Computed values

Calculations on manganese(II) chromite (MnCr2O4) (space group Pnma) with r²SCAN+U yield an energy above hull of 75 meV/atom and a density of 5.43 g/cm³. Experiment gives MnCr2O4 (phase not stated) a density of 4.97 g/cm³ (293 K, cubic).

Calculations on Cs3(B12H12)At (space group R-3m) with r2SCAN yield an energy above hull of 4 meV/atom, a density of 3.05 g/cm³ and a formation energy with spin-orbit coupling of -0.499 eV/atom.